According to HSE06 on r²SCAN geometries, an H atom (of a hydroxyl; nearest O at 0.994 and 1.68 Å; its O has Ga at 1.86 Å (which has 4 O), Ga at 1.88 Å (5 O)) at interstitial H (charge +1; as a hydroxyl; nearest metals Ga at 2.5 Å, Ga at 2.6 Å, Ga at 2.8 Å, Ga at 2.9 Å and In at 3.1 Å) in amorphous indium-gallium oxide (1:2 In:Ga) (remark: such values missed their lab check, which had only other elements; a learned potential made the glass; includes a lasting rearrangement of the glass) has a ²H QCC (C_Q) of 0.205 MHz and a quadrupole asymmetry parameter η of 0.08.

According to PBEsol on HSE06 geometries, the Ge_{La}–Va_{O} pair in hexagonal La₂O₃ (P3̄m1, no. 164) (charge 0, spin 1/2, on the O site with 4 La at a mean 2.39 Å, about Cs symmetry, nucleus: La with 7 O at 2.40 to 2.74 Å, 5.59 Å from the atom with the most spin) (remark: this charge is never the stable one) has a N↑ − N↓ in the atom's Voronoi cell of 0.003 electrons.

According to r²SCAN+rVV10, the reaction S-H* + InMe3 → S-InMe2* + CH4 (first ligand exchange) on mixed SH- and H-terminated Ge(100)-(2×1), one of each on every dimer, SH all on one side of the dimer row (1.28 nm² cell) has a transition-state interatomic distance of the H–C bond made in the reaction of 1.63 Å, a transition-state interatomic distance of the In–S bond made in the reaction of 2.81 Å, a TS bond length of the S–H bond that is cleaved of 1.53 Å, a TS bond length of the In–C bond that is cleaved of 2.35 Å and a ν_i(TS), lower bound of 757 cm^-1.

At the r²SCAN ΔSCF on r²SCAN+rVV10 geometries level, an O atom (bonded to C and Ti, and to Hf of the surface; one of 3 alike) of intact adsorbed Ti(OMe)4 on amorphous HfO₂ bearing 6.7 OH groups per square nanometer (coverage 0.84 per nm²) (remark: not checked against measurements; one small patch, and a learned potential made the glass; a bond of the surface opens) shows a core-level O 1s binding-energy shift (relative to O bonded to C and Ti in gaseous Ti(OMe)4) of -0.88 eV, an initial-state part of the O 1s shift (relative to O bonded to C and Ti in gaseous Ti(OMe)4) of 0.31 eV and a final-state (screening) part of the O 1s shift (relative to O bonded to C and Ti in gaseous Ti(OMe)4) of -1.19 eV.

According to HSE06 on r²SCAN geometries, an O atom (bonded to 1 Ga and 2 Zn at 1.84 to 1.96 Å) in amorphous In-Ga-Zn-O (In:Ga:Zn = 1:2:1) (defect-free, quenched sample 8) (remark: such values missed their lab check; a learned potential made the glass) has a ¹⁷O quadrupolar coupling constant C_Q of 4.87 MHz.

According to rev-vdW-DF2, the reaction OC(O)CC(O)O* → CC(O)O* + CO2* on Pt(111) has a transition-state C–C bond length for the bond being broken of 2.02 Å, a magnitude of the imaginary vibrational wavenumber at the saddle point, slab kept rigid of 578 cm^-1, a net Bader charge of the adsorbate at the transition state of -0.79 e and a zero-point vibrational energy correction to the forward reaction barrier of -0.07 eV.

At the B3LYP-D4/C-PCM level, the second transition state in the aqueous cleavage of the Si-O bond of Si(CH₃)(OH)₂-OSiH₃ (a low-k organosilicate cluster model) by HF₂⁻ (6 further explicit waters, etchant at 1 mol/L, associative path; at this point: Si-O breaks and H transfer) shows a Si–O distance to the leaving group of 2.051 Å and an imaginary-mode frequency ν_i (magnitude) of 677 cm^-1.

According to r²SCAN, InP (P63mc) (wurtzite structure, in tension along [10-10], other stresses relaxed) has a minimum acoustic wave modulus ρv_min² (17.5% strain in tension) of 10.3 GPa.

At the optB88-vdW on rev-vdW-DF2 geometries level, an ordered monolayer of the alcohol C12H26O (R-OH → RO* + ½ H2, R = dodecyl) on bare Ir(111) surface (remark: this kind of calculation missed its lab check) shows an optimal packing density among 3.93, 4.49 and 5.24 (lowest energy per molecule) of 3.93 molecules/nm².

According to PBEsol, the band of the antisymmetric deformation of CH3 bonded to C (4 modes per cell) at the reacting site after the step O-HfCl3* + iPrOH → O-HfCl2(OiPr)* + HCl (earlier: HfCl4 binds at O-H and loses Cl as HCl) on OH-terminated α-cristobalite SiO₂(101) with 4.9 single Si-OH groups per nm² (1.6 nm² cell) (remark: not checked against measurements; another conformer than in r2SCAN+rVV10; the product may have lower forms; rough, from few k-points) has an in-plane infrared intensity I_x + I_y per cell of 7.5 km/mol.

According to HSE06 ΔSCF, a Hf atom (bonded to 6 O at 2.00 to 2.25 Å; 2.6 Å from the defect's centre; 0.1 Å into the amorphous HfO2 from the interface) at an O vacancy (charge +2; 2.0 Å into the amorphous HfO2 from the interface) in a stack of non-crystalline HfO₂ layer over a non-crystalline InGa₃Zn₂O₈ underlayer (remark: atoms' shifts narrowly missed their lab check; one small model of the interface; the frozen core made Hf's shifts 21% too large in test molecules) has a Hf 4f chemical shift relative to the same atom in the absence of the defect of 0.80 eV.

According to r²SCAN, Mg at the [1̄11] Σ13 (431) symmetric tilt grain boundary in fcc Cu (one solute atom per 0.98 nm²) (remark: only its sign was checked against measurements) has a change in Griffith work of interfacial separation per solute atom (Rice-Wang, negative if embrittling), solute kept at the site where cleavage finds it of 0.04 eV and a change in work of separation per area, solute retained at the site exposed by cleavage of 0.01 J/m^2.

According to PBEsol on HSE06 geometries, the Fe_{Ga}–Si_{Ga} pair in alpha-GaN (charge +1, spin 5/2, about C1 symmetry, nucleus: Si with 4 N at 1.77 to 1.79 Å, part of the defect, 3.18 Å from the atom with the most spin) (remark: the isotropic part lacks core polarization) has an A_iso(²⁹Si) of -2.91 MHz and a ²⁹Si anisotropic hyperfine parameter b (with A∥ = a + 2b) of -0.46 MHz.

According to HSE06 ΔSCF on r²SCAN geometries, the Ti_{Mo}–Va_{S} pair in 2H-MoS₂ (P6₃/mmc, no. 194) (2H polytype, at the measured lattice, charge -2, atom: Ti with 5 S at 2.37 to 2.39 Å, part of the defect) (remark: such values missed their lab check, which had only other elements) has a Ti 2p core-level shift with respect to Ti_Mo in the -2 charge state of 0.06 eV.

According to binary-encounter-Bethe (BEB) theory on G0W0 levels//ωB97X-D3(BJ), gaseous WO2Me2 (name: dimethyldioxotungsten) (remark: not checked against measurements) has an electron-impact ionisation rate coefficient for Maxwellian electrons at kT = 2 eV of 1.9e-16 m³/s, an electron-impact ionisation rate coefficient for Maxwellian electrons at kT = 3 eV of 2e-15 m³/s, an electron-impact ionisation rate coefficient for Maxwellian electrons at kT = 5 eV of 1.5e-14 m³/s and an electron-impact ionisation rate coefficient for Maxwellian electrons at kT = 10 eV of 8.9e-14 m³/s.

At the rev-vdW-DF2 level, an AbC-AbC-stacked parallel GeI₂ bilayer (sites lettered from the bottom, anions in capitals) (remark: not checked against measurements) shows a calculated energy band gap of 2.03 eV.

At the r²SCAN-D4/SMD//B3LYP-D4 level, the aqueous cleavage of the Ge-Si bond of GeH2F-SiH3 (a cluster model of SiGe) by HF2⁻ (3 further explicit waters, etchant at 1 mol/L, associative path) (remark: this method missed its lab check; rough, as its top isn't a saddle; ωB97M-V's barriers for Ge and SiGe are far above those from measured etch rates) shows a Δ‡G at 25 °C (greatest increase from the reactants or any preceding local minimum) of 146.5 kJ mol⁻¹ and a base-10 logarithm of the per-bond Eyring rate in s⁻¹ at 25 °C and an etchant concentration of 1 mol L⁻¹ of -12.9.

According to r²SCAN, the Bi_{Si}–Sb_{Si} pair in c-Si (net spin 1 μB at charge +1 and 0 μB at charge 0) (remark: it has rearranged away from the named sites; the pair isn't bound at some charges; from an extrapolated curve; such values missed their lab check) has an energy released on relaxing charge state 0 from the equilibrium geometry of charge state +1 to its own of 0.10 eV.

At the HSE06 level, the Cl_{O}–La_{Zr} pair in monoclinic O₂Zr (charge -1, spin 1/2, on the O site with 3 Zr at a mean 2.09 Å, about C1 symmetry, nucleus: Zr with 6 O at 2.05 to 2.30 Å and 1 Cl at 2.49 Å, with the most spin) shows a N↑ − N↓ in the atom's Voronoi cell of 0.400 electrons, a PAW-sphere s spin population of the atom of 0.032 electrons, a d-projected spin magnetization within the atom's PAW sphere of 0.294 electrons and a f-projected spin magnetization within the atom's PAW sphere of 0.001 electrons.

According to harmonic transition-state theory on RPBE//rev-vdW-DF2, the step 1,3-cyclohexadiene* → cyclo[CH₂CHCHCHCHCH]* + H* on Rh(111) bearing a precoverage of 7.9 CO per nm² (1.01 nm² cell, chd: 1,3-cyclohexadiene) (remark: any barrier to entering the layer is left out) has a log₁₀ of the reaction probability per gas-surface collision at 300 °C, without blocking by the layer of -17.8.

At the r²SCAN ΔSCF on r²SCAN+rVV10 geometries level, a surface Mo atom (bonded to H and 10 Mo, and to C of the adsorbate; level with the adsorbate-free surface's top heavy atom) beside intact adsorbed HCHO on clean Mo(110) surface (coverage 0.89 per nm²) shows a Mo 3d5/2 BE (vs. E_F, one-point calibration to experiment) of 227.74 eV, a Mo 3d5/2 binding energy shift relative to the substrate peak of -0.15 eV, an initial-state Mo 3d5/2 chemical shift referenced to the substrate signal of -0.02 eV and a ΔBE_final(Mo 3d5/2) vs. substrate peak of -0.13 eV.

At the r²SCAN molecular dynamics level, one impact of a neutral 5 eV H atom on reconstructed amorphous Al₂O₃ with F (incident along the normal, aimed at a point 0.1 Å from the highest Al atom, on a line that passes 0.84 Å from F 1.3 Å above the top and 0.10 Å from Al at the top, slab at 0 K) (remark: one trajectory, not a mean; a learned potential made the glass) shows a max. H depth relative to the highest host atom (positive below, negative above) of -1.15 Å, a shortest distance reached between the projectile and any aluminum atom of 1.32 Å, a shortest distance reached between the projectile and any fluorine atom of 1.03 Å, a shortest distance reached between the projectile and any oxygen atom of 1.68 Å, a maximum Al recoil energy in the slab of 0.14 eV and a maximum O recoil energy in the slab of 0.10 eV.

At the HSE06 ΔSCF on r²SCAN+rVV10 geometries level, a C atom (in C9H17HfN2; bonded to H, 2 C and Hf; one of 5 alike) of reacted HfCp(NMe2)3 (split into C9H17HfN2 (on O) and C2H6N (on Sn)) on bare rutile SnO2(110) (coverage 0.78 per nm²) (remark: its lab check passed, but had no case like this; other products may be lower) shows a BE(C 1s) relative to E_vac of the surface prior to adsorption (single-line experimental calibration) of 290.85 eV.

At the r²SCAN ΔSCF on HSE06 geometries level, an N atom (bonded to 3 Si at 1.66 to 1.76 Å; 5.3 Å from the defect's centre; 5.4 Å into the amorphous Si3N4 from the interface at the metal face (0001) of Al0.25Ga0.75N) at an N vacancy (charge -1; 3.7 Å into the amorphous Si3N4 from the interface at the N face (000-1) of Al0.25Ga0.75N) in a stack of Si₃N₄ on polar Al₀.₂₅Ga₀.₇₅N surfaces (remark: atoms' shifts narrowly missed their lab check; one small model of the interface; includes this model's interface dipole) shows a shift in the nitrogen 1s core-electron binding energy from its mean inside the pristine Al₀.₂₅Ga₀.₇₅N of 0.35 eV.

According to r²SCAN+rVV10, one Kr atom in Al₃O₃N glass (at one cell's lowest site, centred 1.56 Å from the nearest atom of the undisturbed glass, closest contact Kr to O 2.78 Å) (remark: not checked against measurements; a learned potential made the glass; bonds of the glass change) has a solution energy (relative to the free gas, negative if bound) of 2.22 eV and a ZPE correction to the solution energy of 0.03 eV.

At the binary-encounter-Bethe (BEB) theory on G0W0 levels//ωB97X-D3(BJ) level, gaseous SnH2Ph (name: dihydrido(phenyl)tin) (remark: not checked against measurements) shows a total ionization cross section at an incident electron energy of 50 eV of 18.9 Å², a total ionization cross section at an incident electron energy of 70 eV of 19.3 Å², a total ionization cross section at an incident electron energy of 100 eV of 18.3 Å², a total ionization cross section at an incident electron energy of 200 eV of 14.0 Å², a total ionization cross section at an incident electron energy of 500 eV of 7.99 Å² and a total ionization cross section at an incident electron energy of 1000 eV of 4.79 Å².

At the PBEsol on HSE06 geometries level, the F_{O}–Fe_{Ga} pair in beta-Ga₂O₃ (charge +1, spin 5/2, on the O site with 3 Ga at a mean 1.91 Å and the Ga site with 6 O at a mean 2.00 Å, about C1 symmetry, nucleus: O with 2 Ga at 1.84 to 1.85 Å and 1 Fe at 1.93 Å, 1.93 Å from the atom with the most spin) shows an isotropic ¹⁷O hyperfine constant A_iso of -15.7 MHz, an anisotropic ¹⁷O hyperfine coupling constant b (A∥ = a + 2b) of 2.09 MHz, a quadrupolar coupling constant χ of oxygen-17 of 5.11 MHz and a N↑ − N↓ in the atom's Voronoi cell of 0.170 electrons.

At the HSE06 on r²SCAN geometries level, an extra Mo atom in amorphous SiO2 of ordinary density, built by bond switching (charge +3, Fermi level at mid-gap, mean over cells' lowest sites) (remark: not checked against measurements; the glass is a bond-switching model) shows a solution energy relative to an isolated Mo atom of 2.12 eV.

According to r²SCAN+rVV10, one Zn atom on free-standing monolayer 1H-MoTe2 with one Te vacancy in the upper face (at the transition state for passing through) has an atom height above the monolayer mid-plane of -1.91 Å, a Zn Bader charge of 0.32 e, a local magnetic moment on the Zn atom from Hirshfeld partitioning of 0.00 Bohr magnetons, a M_tot of 0.0 Bohr magnetons, a nearest-neighbor Zn–Te distance of 2.37 Å and a nearest-neighbor Zn–Mo distance of 2.50 Å.

At the PBEsol level, a (110)-stacked superlattice of perovskite-structured SrZrO₃ and BaZrO₃ (1 and 1 cation planes in turn, stress-free, space group P42/nmc, pseudocubic axes a ≤ b) (remark: the same calculation in r2SCAN+rVV10 missed its lab check; functionals disagree on whether it's polar; its symmetry isn't settled) shows a soft-mode frequency (E ∥ a) of 116 cm^-1, a soft-mode frequency ω_s in the b direction of 116 cm^-1, a polar soft-mode frequency ω_SM along c of -9 cm^-1, a relative contribution of the soft mode to the lattice dielectric constant along a of 0.15, a fraction of the b-axis ionic permittivity due to the soft mode of 0.15 and a relative contribution of the soft mode to the lattice dielectric constant along c of 0.97.

According to r²SCAN+rVV10, an O atom (in OH; bonded to H, and to 3 W of the surface) of the adsorbed product of the step H2O → OH* + H* (H2O dissociates at a bond to H) on clean W(110) surface (coverage 0.88 per nm²) (remark: the product may have lower forms) has a d_O-H of 0.96 Å, a shortest adsorbate–surface O–W distance of 2.12 Å, a maximum O–W bond distance to the substrate of 2.25 Å and a perpendicular height above the outermost heavy atom of the adsorbate-free substrate of 1.4 Å.

According to r²SCAN, (111) cleavage of CHf (Fm3̄m, no. 225) (cut between atomic planes 1.34 Å apart, with Hf outermost on one side and C on the other) (remark: r2SCAN probably overstates the clean faces' magnetism) has a rigid decohesion energy at an opening of 0.15 Å of 0.250 J/m^2, a rigid decohesion energy at an opening of 0.3 Å of 0.903 J/m^2, a rigid decohesion energy at an opening of 0.45 Å of 1.823 J/m^2, a rigid decohesion energy at an opening of 0.6 Å of 2.890 J/m^2, a rigid decohesion energy at an opening of 0.68 Å of 3.484 J/m^2 and a rigid decohesion energy at an opening of 0.8 Å of 4.366 J/m^2.